DFT results

rutile germania, Ge-site vacancy (V_Ge), net magnetization 1 μB (q = -3), 0 μB (q = -4) by DD-r2SCAN + one-dimensional multiphonon theory with HSE06 coupling (remark: the carrier changes its orbital on the way; from an extrapolated curve; other routes probably dominate; such values missed their lab check badly, and real capture can be far faster) => direct multiphonon capture cross-section at 300 K (hole capture at charge -4) 7.1e-16 cm²